{"compound": "magnesium zinc selenide (MgZn3Se4)", "space_group": "P-43m", "system": "P_Mg center, ordered phase of the alloy", "method": "DFT-HSE06", "distance from the P atom to its nearest neighbour, Se (charge 0) [Å]": 2.48, "displacement of the P atom from the lattice site (charge 0) [Å]": 0.62, "distance from the P atom to its nearest neighbour, Zn (charge -1) [Å]": 2.39, "displacement of the P atom from the lattice site (charge -1) [Å]": 0.81}